Simulation summary

NaCu₃ZrSe₂S₂ [Cmm2] by r²SCAN -> ρ 4.415 g/cc, average distance from each atom to its closest neighbor 2.432 Å, unit-cell edge length a 7.926 Å, b-axis length 8.649 Å, length of lattice vector c 5.782 Å, mean bond length between the Cu site and its 4 nearest neighbours 2.502 Å